Calculated properties

WPt2Si3 in Pmc21
functional: optB86b-vdW
density of states within about 0.4 eV of the Fermi level: 0.216 states/eV per atom

CaMoO3 in Pnma
functional: DFT-PBEsol
density of states within about 0.4 eV of the Fermi level: 0.500 states/eV per atom

WMoCuAl5 in P4/mmm, neutral W-on-Mo antisite, 32-atom cell
functional: DFT-r2SCAN
density of states within about 0.4 eV of the Fermi level: 0.127 states/eV per atom

ZrTiB in Cm
functional: DFT-PBEsol
density of states within about 0.4 eV of the Fermi level: 0.820 states/eV per atom
shear modulus (Hill average): 76.96 GPa
Young's modulus (Hill average): 194.9 GPa
highest zone-centre vibration of the computed cell: 722.7 cm⁻¹
energy of mixing from Zr2B and Ti2B in the C2/m structure: 52.03 meV/atom
Poisson's ratio (Hill average): 0.266

AlB2-type ZrB2, Na atom occupying a Zr lattice site, 12.5% Na doping
functional: DFT-HSE06
density of states within about 0.4 eV of the Fermi level: 0.115 states/eV per atom

TiNb4C4 in I4/m, neutral Nb-on-Ti antisite, calculated in a cell of 36 atoms
functional: DFT-r2SCAN
density of states within about 0.4 eV of the Fermi level: 0.408 states/eV per atom

ScHfTe4 in P2/m, Ti atom occupying a Hf lattice site, 1 in every 4 substituted
functional: rVV10
density of states within about 0.4 eV of the Fermi level: 0.421 states/eV per atom

Hf2Pd9Sn in P4/mmm, neutral Hf-on-Pd antisite (site 4 of 4), calculated in a cell of 24 atoms
functional: DFT-r2SCAN
density of states within about 0.4 eV of the Fermi level: 0.337 states/eV per atom

Mg5Zn4Al4 in P-1, neutral Mg vacancy (4-fold site), 26-atom cell
functional: optB88-vdW
density of states within about 0.4 eV of the Fermi level: 0.377 states/eV per atom

CaCu7O12 in Im-3, neutral N interstitial, calculated in a cell of 40 atoms
functional: DFT (LDA)
density of states within about 0.4 eV of the Fermi level: 0.470 states/eV per atom

Ti6TaSiC4 in P-6m2, Nb substituting for Ta, 1 in 4
functional: MS-B86bl
density of states within about 0.4 eV of the Fermi level: 0.446 states/eV per atom

Nb5Ir7 in Pmm2, Ag atom occupying an Ir lattice site (site 5 of 5), 1 in every 14 substituted
functional: GAM
density of states within about 0.4 eV of the Fermi level: 0.851 states/eV per atom

VMo7 in P4/mmm
functional: DFT-r2SCAN
density of states within about 0.4 eV of the Fermi level: 0.522 states/eV per atom

Sc7CBr12 in R3, Bi substituting for Sc (6-fold site), 14.3% Bi
functional: r2SCAN+SOC
remark: doubtful: a missing or small moment may come from starting with too little spin, or none
density of states within about 0.4 eV of the Fermi level: 0.362 states/eV per atom

Ta2Si in I4/mcm, Pb substituting for Ta, 1 in 16
functional: optB86b-vdW
density of states within about 0.4 eV of the Fermi level: 0.589 states/eV per atom

SrTiB4 in Cmmm
functional: TM
density of states within about 0.4 eV of the Fermi level: 0.326 states/eV per atom

Sc2Ge in P4/nmm
functional: r2SCAN+SOC
density of states within about 0.4 eV of the Fermi level: 0.693 states/eV per atom

Mg9InSn2 in P4/mmm
functional: DFT (LDA)
density of states within about 0.4 eV of the Fermi level: 0.391 states/eV per atom

Ca2Pt3NiGe4 in P-4m2, neutral Pt monovacancy (4-fold site), calculated in a cell of 30 atoms
functional: DFT-HSE06
density of states within about 0.4 eV of the Fermi level: 0.380 states/eV per atom

Sc4Ru3Co in I4/mmm, neutral C interstitial, calculated in a cell of 32 atoms
functional: DFT-PBEsol
remark: doubtful
density of states within about 0.4 eV of the Fermi level: 0.724 states/eV per atom

HfSi2 in C2/c, Co atom occupying a Si lattice site (next to 4 Hf and 4 Si), 1 in every 20 substituted
functional: DFT-HSE06
density of states within about 0.4 eV of the Fermi level: 0.244 states/eV per atom

Ru3PtGa4 in R-3m, neutral Pt vacancy, 32-atom cell
functional: HSE12
density of states within about 0.4 eV of the Fermi level: 0.214 states/eV per atom

LaY2Ir7Cu2 in C2/m, Sc atom occupying an Y lattice site, 1 in every 6 substituted
functional: DFT-HSE06
density of states within about 0.4 eV of the Fermi level: 0.512 states/eV per atom

Ag2ZnGeSe3Te in Amm2
functional: DFT-PBEsol
density of states within about 0.4 eV of the Fermi level: 0.284 states/eV per atom

Y5Ge3C in P63/mcm
functional: DFT-r2SCAN
density of states within about 0.4 eV of the Fermi level: 0.480 states/eV per atom

MgLa3Bi5 in P63/mcm
functional: DFT-PBEsol
density of states within about 0.4 eV of the Fermi level: 0.563 states/eV per atom

Ti2Si3Nb2C7 in Cm, Mo atom occupying a Nb lattice site (site 2 of 2), 1 in every 6 substituted
functional: DFT-HSE06
density of states within about 0.4 eV of the Fermi level: 0.230 states/eV per atom

Mn2Pt9Pd in P4/mmm, neutral Pt monovacancy (site 1 of 4), calculated in a cell of 48 atoms
functional: BEEF-vdW
density of states within about 0.4 eV of the Fermi level: 1.049 states/eV per atom
spin polarisation near the Fermi level: 12.25 %
largest spin moment on one atom: 3.853 μB

Zr2S3 in P-31c, neutral Xe interstitial, calculated in a cell of 40 atoms
functional: DFT-r2SCAN
density of states within about 0.4 eV of the Fermi level: 0.484 states/eV per atom

Sc2ZnGa in P4/mmm, In substituting for Ga, 1 in 8
functional: SOGGA
density of states within about 0.4 eV of the Fermi level: 0.659 states/eV per atom

NbS3-I in P-1, Mn substituting for Nb (site 2 of 2), 1 in 8
functional: rVV10
density of states within about 0.4 eV of the Fermi level: 0.203 states/eV per atom
spin polarisation near the Fermi level: 9.66 %
net spin moment of the cell: 4.001 μB
largest spin moment on one atom: 3.549 μB

NbW3S8 in Pm
functional: TM
density of states within about 0.4 eV of the Fermi level: 0.266 states/eV per atom